{"formula": "AlAu₂", "sg": "Pnma", "case": "crystal structure from r2SCAN, cell edges b, a, c in order of increasing length", "xc": "LAK", "ballistic conductance per area (across the (001) plane) [×10¹⁵ S/m²]": 0.386, "ballistic conductance per area (across the (100) plane) [×10¹⁵ S/m²]": 0.513, "ballistic conductance per area (across the (010) plane) [×10¹⁵ S/m²]": 0.580, "ballistic conductance per area (across the (110) plane) [×10¹⁵ S/m²]": 0.555, "ballistic conductance per area (across the (101) plane) [×10¹⁵ S/m²]": 0.472, "ballistic conductance per area (across the (011) plane) [×10¹⁵ S/m²]": 0.558}
{"formula": "C₂Lu₂Re", "sg": "Pnma", "case": "crystal structure from r2SCAN, cell edges b, a, c in order of increasing length", "xc": "r2SCAN meta-GGA", "ballistic conductance per area (across the (001) plane) [×10¹⁵ S/m²]": 0.240, "ballistic conductance per area (across the (100) plane) [×10¹⁵ S/m²]": 0.316, "ballistic conductance per area (across the (010) plane) [×10¹⁵ S/m²]": 0.315, "ballistic conductance per area (across the (110) plane) [×10¹⁵ S/m²]": 0.331, "ballistic conductance per area (across the (101) plane) [×10¹⁵ S/m²]": 0.285, "ballistic conductance per area (across the (011) plane) [×10¹⁵ S/m²]": 0.323}
{"formula": "Be₂Ta₃", "sg": "P4/mbm", "case": "crystal structure from r2SCAN", "xc": "DFT (PBEsol)", "ballistic conductance per area (across the (001) plane) [×10¹⁵ S/m²]": 0.941, "ballistic conductance per area (across the (100) plane) [×10¹⁵ S/m²]": 0.718, "ballistic conductance per area (across the (110) plane) [×10¹⁵ S/m²]": 0.671, "ballistic conductance per area (across the (101) plane) [×10¹⁵ S/m²]": 0.916, "ballistic conductance per area (across the (111) plane) [×10¹⁵ S/m²]": 0.882}
{"formula": "Y5Si3H", "sg": "P63/mcm", "case": "r2SCAN structure", "xc": "LAK", "remark": "a lower, magnetic state may exist", "ballistic conductance per area (across the (0001) plane) [×10¹⁵ S/m²]": 0.296, "ballistic conductance per area (across the (10-10) plane) [×10¹⁵ S/m²]": 0.192, "ballistic conductance per area (across the (11-20) plane) [×10¹⁵ S/m²]": 0.194, "ballistic conductance per area (across the (10-11) plane) [×10¹⁵ S/m²]": 0.262}
{"formula": "NiSbZr", "sg": "Pnma", "case": "crystal structure from r2SCAN, cell edges b, a, c in order of increasing length", "xc": "LAK", "ballistic conductance per area (across the (001) plane) [×10¹⁵ S/m²]": 0.281, "ballistic conductance per area (across the (100) plane) [×10¹⁵ S/m²]": 0.431, "ballistic conductance per area (across the (010) plane) [×10¹⁵ S/m²]": 0.332, "ballistic conductance per area (across the (110) plane) [×10¹⁵ S/m²]": 0.348, "ballistic conductance per area (across the (101) plane) [×10¹⁵ S/m²]": 0.386, "ballistic conductance per area (across the (011) plane) [×10¹⁵ S/m²]": 0.323}
{"formula": "lutetium monosilicide", "sg": "Cmcm", "case": "relaxed using the r2SCAN functional, c the shortest axis and b the longest", "xc": "r2SCAN+SOC", "ballistic conductance per area (across the (111) plane) [×10¹⁵ S/m²]": 0.573}
{"formula": "MgPPd₅", "sg": "P4/mmm", "xc": "HSE06 hybrid DFT", "remark": "not checked against measurements", "ballistic conductance per area (across the (001) plane) [×10¹⁵ S/m²]": 0.427, "ballistic conductance per area (across the (100) plane) [×10¹⁵ S/m²]": 0.332, "ballistic conductance per area (across the (110) plane) [×10¹⁵ S/m²]": 0.351, "ballistic conductance per area (across the (101) plane) [×10¹⁵ S/m²]": 0.392, "ballistic conductance per area (across the (111) plane) [×10¹⁵ S/m²]": 0.390, "ballistic conductance per area (mean over all planes) [×10¹⁵ S/m²]": 0.396}
{"formula": "Al₂CoY", "sg": "Cmcm", "case": "r2SCAN-relaxed structure, a < c < b", "xc": "HSE06 hybrid DFT", "ballistic conductance per area (across the (111) plane) [×10¹⁵ S/m²]": 0.606}